hexagonal BiCuSr (P-6m2) by PBEsol (remark: without LO-TO splitting) => top zone-centre optical mode 177 cm⁻¹